Computed values

HSE12 predicts that cubic SnCd7 (Fm-3m, cubic) has a theoretical Eg of 0.00 eV.

r2SCAN+rVV10 predicts that tetragonal CdPt3 (P4/mmm, tetragonal) (lattice parameters set to Pt3Au values) has a DOS near EF (about ±0.2 eV) of 1.027 states/eV per atom and a ⟨vF⟩ of 3.841 10⁵ m/s.

PBEsol gives monoclinic Cr3Rb3Te5S (Cm, monoclinic) (remark: doubtful: two programs disagree under PBEsol) a harmonic mean of the directional hole effective masses of 1.869 m0.

HSE06 predicts that Mo3C2 (C2/m) (remark: doubtful: it includes the strain energy of another functional's geometry) has a formation energy of -0.04 eV atom⁻¹. Experimentally, Mo3C2 (phase not stated) has a formation enthalpy of -64 kJ/mol, or -0.133 eV/atom.